{"compound": "O adatom on free-standing monolayer black phosphorus", "method": "r2SCAN+rVV10", "most stable charge with Fermi level in mid gap [e]": 0.00}
{"compound": "W monovacancy in a freestanding 2H-phase WS2 monolayer", "method": "rev-vdW-DF2", "most stable charge with Fermi level in mid gap [e]": 0.00}
{"compound": "O adatom on free-standing monolayer 2H-MoS2", "method": "dielectric-dependent range-separated hybrid r2SCAN", "most stable charge with Fermi level in mid gap [e]": 0.00, "only stable charge [e]": 0.00}
{"compound": "Re_W in free-standing monolayer Janus 2H-WSSe", "method": "dielectric-dependent range-separated hybrid r2SCAN", "most stable charge with Fermi level in mid gap [e]": 1, "highest stable charge [e]": 1, "lowest stable charge [e]": -1}
{"compound": "Pd on Se's site in free-standing monolayer 2H-WSe2", "method": "r2SCAN+rVV10", "most stable charge with Fermi level in mid gap [e]": 0.00}
{"compound": "Sn_Te point defect in suspended monolayer 2H-MoTe2", "method": "rev-vdW-DF2", "most stable charge with Fermi level in mid gap [e]": 0.00}
{"compound": "Zr_Mo point defect in suspended monolayer 2H-MoSe2", "method": "hybrid DFT (HSE06)", "most stable charge with Fermi level in mid gap [e]": -1, "highest stable charge [e]": 0.00, "lowest stable charge [e]": -2}
{"compound": "single Ga vacancy in a freestanding GaTe monolayer", "method": "dielectric-dependent range-separated hybrid r2SCAN", "remark": "a further charge may be stable", "most stable charge with Fermi level in mid gap [e]": -1, "highest stable charge [e]": 1, "lowest stable charge [e]": -1}